DFT results

| crystal | system | functional | remark | C-13 isotropic hyperfine constant (A_iso) on the maximum-spin atom, charge state +1 [MHz] |
|---|---|---|---|---|
| interstitial carbon near the interface between nitrided SiO2 and 4H-SiC(11-20) | located 0.1 Å from interface 2 within a-SiO2, at q = +2 bonded to 1 H + 1 N + 1 Si, at q = -2 bonded to 1 O + 2 Si | HSE06 hybrid DFT | one site in one model; the defect moves or rebonds away from this site; this method missed its lab check | 19.4 |